DFT results

Task: estimate the r²SCAN result for Ga2RhRuLa (space group I-4m2, #119).
Answer: real part of the dielectric function at 633 nm -3.6 and Im(ε) at 633 nm 24

Task: estimate the r²SCAN result for Mg6CuZn (space group I4/mmm).
Answer: Cu 3d projected DOS at the Fermi level (states/eV per Cu atom) 0.060 and Zn 3d projected DOS at the Fermi level (states/eV per Zn atom) 0.005

Q: What does HSE give for CsRbTlCl3 (space group P21/m)?
A: The computed Eg is 4.36 eV.

Q: What does r2SCAN+U give for NiAg2Cl6 (space group Pnnm, #58)?
A: The maximum spin moment within an atomic sphere is 1.66 Bohr magnetons, the average spin splitting in the highest 1 eV of occupied states is 0.043 eV, the average spin splitting within 1 eV above the conduction band minimum is 0.047 eV, the largest transport spin polarization is 6 % and the energy of the most stable non-altermagnetic spin configuration with respect to the most stable altermagnetic one is 4.9 meV per magnetic atom.